| Compound | Space group | Case | Functional | Remark | E_f [eV] |
|---|---|---|---|---|---|
| Ba4AgZn3 | Pmm2 | neutral Ba vacancy (next to 7 Zn), 32-atom cell, from the pure elements | HSE06 | doubtful: it includes the strain energy of another functional's geometry | 1.34 |
| Sr2AuAl7 | P4mm, tetragonal | neutral strontium self-interstitial (Sr_i), 40-atom cell, from the pure elements | r2SCAN+SOC | doubtful: it includes the strain energy of another functional's geometry | 3.62 |
| ordered In0.625Ga0.375As0.5Sb0.5 | P1, triclinic | neutral vacancy on the arsenic sublattice (V_As) (site 3 of 4), 32-atom cell, from the pure elements | r2SCAN | - | 2.19 |
| LaCu4In | F-43m, cubic | neutral lanthanum on the copper site (La_Cu), 24-atom cell, from the pure elements | r2SCAN+SOC | - | 2.47 |
| La2Pt3AgSn4 | P-4m2 | neutral Sn vacancy (site 1 of 3), 30-atom cell, from the pure elements | r2SCAN+SOC | doubtful: it includes the strain energy of another functional's geometry | 2.13 |
| In3Al3P5Sb | Cm, monoclinic | neutral vacancy on the aluminum sublattice (V_Al) (next to 3 P and 1 Sb), 36-atom cell, from the pure elements | PBEsol | - | 2.81 |
| MgCrPd6 | P4/mmm, tetragonal | neutral vacancy on the magnesium sublattice (V_Mg), 32-atom cell, from the pure elements | PBEsol | - | 3.34 |
| Mg3Zr2Ga3 | Pmmm | neutral Zr vacancy, 32-atom cell, from the pure elements | HSE06 | doubtful: it includes the strain energy of another functional's geometry | 2.17 |